* reactant complex of the gas-phase oxidative addition Rh(hfac)(CO) + N2H4 → Rh(hfac)(NH2)2(CO), singlet; hfac: hexafluoroacetylacetonate: ωB97M-V//ωB97X-D3(BJ) (remark: not checked against measurements) relative enthalpy at 298 K (vs. separated reactants) -178.1 kJ/mol
* the reactant complex of the gas-phase abstraction Cu(P(CH3)3)(acac) + O → Cu(CH3C(O)CHC(CH2)O)(P(CH3)3) + OH, triplet; acac: acetylacetonate: PBE0-D3(BJ)//ωB97X-D3(BJ) (remark: not checked against measurements) relative enthalpy at 298 K (vs. separated reactants) -168.9 kJ/mol
* the reactant complex of the gas-phase protolysis TiBr4 + CH3CH2OH → Ti(CH3CH2O)Br3 + HBr, singlet: ωB97M-V//ωB97X-D3(BJ) (remark: not checked against measurements) relative enthalpy at 298 K (vs. separated reactants) -50.3 kJ/mol
* NbF5···CH3CH2OH precursor complex on the gas-phase protolysis pathway to Nb(CH3CH2O)F4 + HF, singlet: ωB97M-V//ωB97X-D3(BJ) (remark: not checked against measurements) relative enthalpy at 298 K (vs. separated reactants) -99.0 kJ/mol
* the reactant complex of the gas-phase abstraction Rh(MeCp)(chd) + Cl → Rh(cyclo[CH2CHCHCHCHCH])(MeCp) + HCl, doublet; chd: 1,3-cyclohexadiene: PW6B95-D3(BJ)//ωB97X-D3(BJ) (remark: not checked against measurements) relative enthalpy at 298 K (vs. separated reactants) -179.0 kJ/mol
* intermediate of the gas-phase ligand exchange MnCp2 + AlH3 → MnHCp + AlH2Cp, sextet, with both the old and the new bonds: PBE0-D3(BJ)//ωB97X-D3(BJ) (remark: not checked against measurements; a ground state's spin is unsure) relative enthalpy at 298 K (vs. separated reactants) -106.3 kJ/mol
* product complex of the gas-phase protolysis Rh(CH2CHCHCH2)Cp + CH3SH → Rh(CH2CHCHCH2)(CH3S) + CpH, singlet: PW6B95-D3(BJ)//ωB97X-D3(BJ) (remark: not checked against measurements) relative enthalpy at 298 K (vs. separated reactants) 32.0 kJ/mol
* reactant adduct in the vapor-phase ligand-exchange step RuHCl(CO)3 + SiH4 → RuH2(CO)3 + SiH3Cl, singlet: r2SCAN-D4//ωB97X-D3(BJ) (remark: not checked against measurements) relative enthalpy at 298 K (vs. separated reactants) -42.1 kJ/mol
* pre-reaction complex of the gas-phase insertion AlH(CH3)2 + SiHCl → AlH(SiHClCH3)(CH3), singlet: PW6B95-D3(BJ)//ωB97X-D3(BJ) (remark: not checked against measurements) relative enthalpy at 298 K (vs. separated reactants) -170.5 kJ/mol
* reactant complex of the gas-phase reaction Ru(C2H5)Cp(CO)2 + Si(CH3)(OSiH3)3 → Ru(CH3)Cp(CO)2 + Si(OSiH3)3(CH2CH3), singlet; second reactant: a molecular model of a methyl; surface modeled: a low-k organosilicate: r2SCAN-D4//ωB97X-D3(BJ) (remark: not checked against measurements) relative enthalpy at 298 K (vs. separated reactants) -22.9 kJ/mol
* reactant complex of the gas-phase oxidative addition Rh(EtCp) + CH3CH2I → Rh(C2H5)(EtCp)I, triplet: r2SCAN-D4//ωB97X-D3(BJ) (remark: not checked against measurements) relative enthalpy at 298 K (vs. separated reactants) -119.4 kJ/mol
* reactant complex of the gas-phase oxygen transfer Rh(EtCp) + N2O → RhO(EtCp) + N2, triplet: PW6B95-D3(BJ)//ωB97X-D3(BJ) (remark: not checked against measurements) relative enthalpy at 298 K (vs. separated reactants) -73.9 kJ/mol